DFT results

[rev-vdW-DF2] the reaction Rh(acac)(CO)2* → Rh(acac)(CO)* + CO* on Rh(211) precovered with 11.2 B per nm², 1.78 nm² cell, acac: acetylacetonate (remark: the surface itself rearranges): Rh-C distance in the transition state (breaking bond) = 2.77 Å, magnitude of the transition state's imaginary frequency (rigid slab) = 115 cm-1, net Bader charge on the adsorbate in the transition state = -0.43 e, zero-point correction to the forward barrier = -0.03 eV
[r2SCAN+rVV10] a 4-atom Re cluster on bare TaC(100), lowest heaped or upright form: shortest Re-Re distance within the cluster = 2.38 Å, shortest distance to a surface C atom = 2.05 Å, net Bader charge on the cluster = 0.07 e, net Hirshfeld spin moment on the cluster = 1.5 μB, adhesion energy against the free cluster frozen in this shape (positive if bound) = 11.23 eV
[LAK on r2SCAN geometries] a-InGaZnO (In:Ga:Zn = 3:1:1), O atom (bonded to 1 In, 1 Ga and 1 Zn; to 2 In, 1 Ga and 1 Zn without the defect; 2.64 Å from the defect) at an O vacancy holding two H (charge 0; as two H on metals; the missing O was bonded to 2 In and 1 Ga; nearest metals In at 1.8 Å, Ga at 2.0 Å, In at 2.9 Å, Zn at 3.1 Å and In at 3.3 Å) (remark: such values missed their lab check; a learned potential made the glass; includes a lasting rearrangement of the glass): quadrupole coupling C_Q of ¹⁷O = 5.04 MHz
[r2SCAN+rVV10] monoclinic Hf0.5Zr0.5O2 (P21/c) alloyed with Sc and Mo at 12.5% and 6.25% of the metal sites, respectively, no applied stress, one SQS realization with cell contents Hf13Zr13Sc4Mo2O64: mean static permittivity (at fixed strain) = 20.0, lowest principal static permittivity (at fixed strain) = 16.0, middle principal static permittivity (at fixed strain) = 20.9, highest principal static permittivity (at fixed strain) = 23.1
[RPBE ΔSCF on r2SCAN+rVV10 geometries] bare NiSi(010), in the setting Pnma, whose b is the shortest axis, surface Ni atom (bonded to 5 Si, and to Sn of the adsorbate; level with the adsorbate-free surface's top heavy atom) beside intact adsorbed Sn(NMe2)4, coverage 0.44 per nm² (remark: its lab check passed, but had no case like this; the thin slab distorts; the surface is metastable, as it has a lower form; at best metastable, as a reacted form is lower): core-level Ni 2p3/2 binding-energy shift (relative to the substrate's own line) = -0.81 eV
[transition-state theory on rev-vdW-DF2//r2SCAN+rVV10] α-cristobalite SiO2(101) with 4.9 Q3 silanols (single Si-OH) per nm², reaction O-SiMe(OMe)2* + O3 → O-Si(OMe)2(OOOMe)* (oxidant's insertion; following O-H* + SiMe(OMe)3 → O-SiMe(OMe)2* + MeOH; the grafted Si is bonded to one O of the surface), lateral cell area of 1.63 nm² (remark: not checked against measurements; a spin crossing wasn't calculated; one determinant describes ozone poorly; other bonds change too): log10 of the rate constant of crossing the barrier in s⁻¹ (from the adsorbed state, 300 °C) = 2.8, log10 of the rate constant of crossing the barrier in s⁻¹ (from the adsorbed state, 400 °C) = 4.1
[r2SCAN molecular dynamics] amorphous HfO2 slab, bare before O was replaced by 2 Cl at 7.5 per nm², recoil ejection of HfCl4 from the surface, collective kick of the HfCl4 unit (shared ligands in) along the surface normal, outward, 2 Hf–Cl and 1 Cl–Hf bonds to the surface, Hf at −1.39 Å relative to the highest atom, 1.19 nm² cell, 0 K, one 5.693 eV trajectory (remark: a learned potential made the glass): force pulling the HfCl4 back (at 29.04 fs) = 2.17 eV/Å, force pulling the HfCl4 back (at 59.04 fs) = 1.64 eV/Å, force pulling the HfCl4 back (at 95.04 fs) = 0.72 eV/Å, force pulling the HfCl4 back (at 131.04 fs) = 0.56 eV/Å, force pulling the HfCl4 back (at 167.04 fs) = 0.68 eV/Å, force pulling the HfCl4 back (at 206.04 fs) = 0.67 eV/Å
[r2SCAN meta-GGA] cubic Sc2O3 in Ia-3, Al on Sc's site, charge +1, C1 symmetry, atom: the defect's Al, with 5 O as neighbours: on-site force constant (stiffest axis, with all other atoms held) = 19.8 eV/Å², on-site force constant (middle axis, with all other atoms held) = 15.4 eV/Å², on-site force constant (softest axis, with all other atoms held) = 12.7 eV/Å²